First-principles data

crystal & symmetry & theory & highest zone-center phonon frequency of the computed cell [cm-1] \\
\hline
Ba3SrSi6 & Amm2 & PET-OMat-S (machine-learned potential) & 418.3 \\
Rb2Tl3AgO2S & Pmm2 & MACE-MPA-0 (machine-learned potential) & 497.6 \\
Ga2Te2S3 & C2/m & PET-OMAD-S+D3(BJ) (machine-learned potential) & 334.6 \\
Sn2PbMg2Se2Te3 & Immm & PET-MAD-S 1.6 (machine-learned potential) & 223.3 \\